First-principles data

Crystal  Symmetry  Case  Functional  Remark  Result
Ta2V3CN4  Cm  -  PBEsol  -  ⟨d⟩ from the V site to its 6 NNs 2.109 Å
rhombohedral Na₂V₃Cl₈  R3̄m  -  SevenNet-0 (machine-learned potential)  not the ground state  wavenumber of the lowest-lying optical phonon at the Brillouin zone centre (negative if imaginary) 62.65 cm⁻¹
trigonal Y₃C₂Br  P3̄m1  +1.5% biaxial strain in the (0001) plane  LDA  -  lattice parameter a 3.671 Å; c-axis lattice parameter 9.700 Å; ρ 5.437 g/cm3; mean nearest-neighbour (NN) spacing 2.537 Å; min. Br–1NN distance 3.058 Å; longest Br bond length in the first coordination shell 3.058 Å
monoclinic SnPbSSe  Pm  -  LDA  -  m_e* 0.20 m0
ScInN2  R-3m  +1% biaxial strain in the (0001) plane  PBE  -  elastic strain energy 2.917 meV per atom; mean in-plane normal stress in the tension-positive convention 3.959 GPa
cubic SrCu₃Cr₄O₁₂  Im3̄  -  PBE+U  -  maximum local spin moment 2.810 Bohr magnetons
MnFe2Ni9  Cmmm  -  LAK  -  total magnetic moment per atom 1.37 μ_B/atom
tetragonal In₅PAs₄  I4̄m2  +3% uniaxial strain along [110]  PET-OMat-S (machine-learned potential)  -  elastic strain energy 4.236 meV per atom; stress along the uniaxial loading direction (positive for tension) 1.565 GPa
orthorhombic YGa₂N₃  Immm  -  LDA  -  calculated E_g 0.95 eV
indium monoiodide (InI)  -  free-standing 2D crystal, +1% uniaxial strain in its plane, at right angles to a shortest lattice vector, other dimensions held  PBE  without LO-TO splitting  ω_max(Γ) 102 cm⁻¹
Ni3Cu3Sn2  Pm  +1% uniaxial strain along [100]  PET-MAD-S 1.6 (machine-learned potential)  -  volume per atom 13.2 Å³/atom
cubic perovskite strontium tin oxide  -  -  r2SCAN  doubtful: it includes the strain energy of another functional's geometry  energy relative to the Pnma phase 32.17 meV per atom